NiCuAl2 (P4/mmm), (110) surface, 4.1 Å film; DFT-r2SCAN (remark: doubtful: it includes the strain energy of another functional's geometry); γ_surf 1.5 J/m²